| formula | space group | system | functional | remark | result | measured |
|---|---|---|---|---|---|---|
| YOH | R-3m, rhombohedral | - | r2SCAN+D3(BJ) | - | static dielectric constant ε<sub>0</sub> 13.5 | - |
| AuCu | Pmma, orthorhombic | - | OFR2 | doubtful: it includes the strain energy of another functional's geometry | ΔE<sub>f</sub> -0.04 eV atom⁻¹ | AuCu (AuCu I, P4/mmm): formation enthalpy = -17.9 kJ/mol (298 K) |
| Na<sub>2</sub>BrI | R-3m, rhombohedral | - | RS-DDH | - | calculated E<sub>g</sub> 5.42 eV | - |
| NbIrAgAl | F-43m | - | DFT (LDA) | - | ΔE<sub>f</sub> -0.30 eV atom⁻¹ | - |
| ScCuAu3Sn | R3m | - | DFT-PBEsol | - | ΔE<sub>f</sub> -0.31 eV atom⁻¹ | - |
| Al<sub>3</sub>N<sub>2</sub>P | P3m1, trigonal | sheared by +4.5% between the [0001] and [11-20] axes | DFT-PBEsol | - | D(E) averaged from about 0.4 eV below to about 0.4 eV above E<sub>F</sub> 0.070 states/eV per atom; E<sub>strain</sub> 4.781 meV per atom; stress in shear 2.562 GPa | - |
| ScAg<sub>3</sub>As<sub>2</sub>O<sub>8</sub> | C2/m, monoclinic | +2% axial strain in the [010] direction | DFT-HSE06 | - | calculated min. direct gap 2.857 eV | - |
| SrLaAgGe | F-43m, cubic | - | MACE-MPA-0 (machine-learned potential) | - | lowest Γ-point phonon frequency excluding acoustic modes (imaginary reported as negative) 67.90 1/cm | - |
| Ta<sub>5</sub>Cr | P4/mmm, tetragonal | - | DFT-PBEsol | - | lowest Γ-point phonon frequency excluding acoustic modes (imaginary reported as negative) 45.37 1/cm | - |
| CdTa<sub>2</sub>O<sub>6</sub> | C2/m, monoclinic | - | MACE-MPA-0 (machine-learned potential) | - | volume 13.9 Å³/atom | - |
| Ti<sub>4</sub>Cd<sub>3</sub>Hg | I4/mmm, tetragonal | - | BEEF-vdW | - | ΔE<sub>f</sub> 0.09 eV atom⁻¹ | - |
| Au<sub>10</sub>ZnAg | C2/m, monoclinic | - | PET-MAD-S 1.6 (machine-learned potential) | - | v<sub>t</sub> (polycrystal) 1.069 km/s; θ<sub>D</sub>^el 139.2 K | - |
| PdCu<sub>4</sub>Sn | F-43m, cubic | - | HSEsol | - | calculated E<sub>g</sub> 0.00 eV | - |
| YAgSSe | Cmm2, orthorhombic | +2.25% axial strain in the [010] direction | r2SCAN+D3(BJ)-ATM | without LO-TO splitting | highest Γ-point phonon frequency 309 1/cm | - |
| Y<sub>8</sub>Ru<sub>2</sub>CoNi | P422, tetragonal | - | DFT-r2SCAN | - | volume 24.1 Å³/atom | - |
| NaGaSe<sub>2</sub>S | Cm, monoclinic | - | SG4 | without LO-TO splitting | highest Γ-point phonon frequency 334 1/cm | - |